Within r2SCAN meta-GGA, FrSnTe3 [P-1] is found to have a computed largest energy gap near the Fermi level of 1.071 eV and a computed highest occupied to lowest unoccupied eigenvalue gap of 1.071 eV.
Neutral titanium on the molybdenum site (site 2 of 4) in a sheet of TiMo4S8Se2 (30-atom cell) was studied in HSE06 hybrid DFT, where its computed largest energy gap near the Fermi level equals 0.938 eV and its computed highest occupied to lowest unoccupied eigenvalue gap equals 0.121 eV.
Within rMS-RPBEl, Ta substituting for W (site 1 of 3) in NbW3Se6Te2 [Pm] (1 in 6) (remark: doubtful: it includes the strain energy of another functional's geometry) is found to have a substitution energy E_sub of -0.78 eV.
the (110) LaHS2 surface [P21/m] (10.1 Å film) was studied in SevenNet-l3i5 (machine-learned potential), where its surface energy γ equals 0.61 J/m².
the (110) TiTaMoRh surface [F-43m] (11.1 Å film) was studied in optB86b-vdW, where its DOS within ~0.2 eV of EF equals 0.676 states/eV per atom.
A slab model of the (010) surface of Rb2NiS2 (about 11 Å thick (on the ordered crystal's own axes)) was studied in SOGGA, where its work function equals 3.36 eV.
TaV2Fe3 [P4/mmm] was studied in r2SCAN meta-GGA, where its DOS within ~0.4 eV of EF equals 0.888 states/eV per atom.
Titanium substituting for bismuth in LuBiO3 [Pnma] (25% Ti) was studied in HSE06 hybrid DFT, where its a-axis lattice constant equals 5.986 Å, its unit-cell parameter b equals 8.120 Å, its lattice parameter c equals 5.754 Å, its mean dopant-site bond length (CN = 3) equals 1.866 Å and its ΔV/V (per-atom volumes) equals -3.387 %.
Within SCAN+rVV10, spinel CdIn2O4 is found to have a formation energy from the elements of -1.74 eV/atom.
Within DFT (PBEsol), Cl substituting for O in Ra2ScPtO6 [Fm-3m] (1 in 24) is found to have a substitution energy E_sub of 1.50 eV.
A neutral vacant titanium site in Ti2Co [I4/mcm] (24-atom cell) was studied in r2SCAN meta-GGA, where its maximum host-atom displacement equals 1.382 Å.
Within HSE06 hybrid DFT, a neutral vacant zirconium site (site 1 of 2) in Zr2TaWC4 [P2/m] (32-atom cell, from the pure elements) (remark: doubtful: it includes the strain energy of another functional's geometry) is found to have a formation energy E_f of 5.92 eV.
The (110) surface of Sc3Te4 [C2/m] (7.8 Å film) was studied in DFT (PBEsol), where its surface energy γ equals 0.68 J/m².
Within rVV10, a sheet of LuHCl [R-3m] (2 layers) is found to have a work function of 3.35 eV.
Within r2SCAN+rVV10, neutral indium on the titanium site (next to 4 Sn and 8 Ti) in Ti5In2Sn [I4/mmm] (40-atom cell, from the pure elements) is found to have a formation energy E_f of 0.24 eV.
A neutral vacant gold site (site 2 of 3) in Au5Cu3 [Cmmm] (32-atom cell, Au-rich) was studied in DFT (PBEsol), where its formation energy E_f equals 1.08 eV.